At the r2SCAN meta-GGA level, AlRuHfSc in P4mm shows a formation energy from the elements of -0.62 eV per atom. At the r2SCAN meta-GGA level, AgPt3Sr2Sb4 in P-4m2 shows a formation energy from the elements of -0.78 eV per atom. At the r2SCAN meta-GGA level, Fe4VTi5 in P4/mmm shows a formation energy from the elements of -0.17 eV per atom. At the r2SCAN+rVV10 level, C4H6CdClN2O4P in P-1 shows a formation energy from the elements of -0.77 eV per atom. At the r2SCAN meta-GGA level, IrCrCuO6 in P-31c shows a formation energy from the elements of -1.13 eV per atom. At the r2SCAN meta-GGA level, In5Ir3Sr2 in Cmc21 shows a formation energy from the elements of -0.40 eV per atom. According to r2SCAN meta-GGA, K3Sb4O13B in P-1 has a formation energy from the elements of -1.85 eV per atom. According to r2SCAN meta-GGA, NiGeSe in P21/c has a formation energy from the elements of -0.33 eV per atom. According to r2SCAN meta-GGA, CuNi4Ge in C2/m has a formation energy from the elements of -0.08 eV per atom. At the r2SCAN meta-GGA level, NiTiBaAs2 in I-4m2 shows a formation energy from the elements of -1.05 eV per atom. At the r2SCAN meta-GGA level, ScPbCsF6 in P312 shows a formation energy from the elements of -3.39 eV per atom. According to r2SCAN meta-GGA, AcLiSiO4 in Pnma has a formation energy from the elements of -3.22 eV per atom. According to r2SCAN meta-GGA, InScLi2S4 in P2/m has a formation energy from the elements of -1.54 eV per atom. At the r2SCAN meta-GGA level, Ir4MnY2Ge3 in P-4m2 shows a formation energy from the elements of -0.82 eV per atom. According to r2SCAN+U, alpha-iron(II) molybdate in C2/m has a formation energy from the elements of -1.84 eV per atom. When FeMoO4 (C2/m) is measured, the formation enthalpy is -1060.2 kJ/mol (monoclinic, 298 K). According to r2SCAN+rVV10, Cr4PbSe8 in R-3m has a formation energy from the elements of -0.69 eV per atom. According to r2SCAN meta-GGA, Ag8Sb5As3S16 in P1 has a formation energy from the elements of -0.22 eV per atom. According to r2SCAN meta-GGA, BiLa5 in Cmmm has a formation energy from the elements of -0.36 eV per atom. According to r2SCAN meta-GGA, silver ditungstate (Ag2W2O7) in P-1 has a formation energy from the elements of -1.75 eV per atom. At the r2SCAN meta-GGA level, Ga2Zn in I4/mmm shows a formation energy from the elements of 0.12 eV per atom. According to r2SCAN meta-GGA, NiHfScSi2 in C2/m has a formation energy from the elements of -0.91 eV per atom. According to r2SCAN+U+rVV10, (H3O)Fe(H5O2)F5·2H2O in Pc has a formation energy from the elements of -1.49 eV per atom. According to r2SCAN meta-GGA, InAg2CaS4 in I-42m has a formation energy from the elements of -0.86 eV per atom. According to r2SCAN meta-GGA, AuIrMg2 in P4/mmm has a formation energy from the elements of -0.51 eV per atom.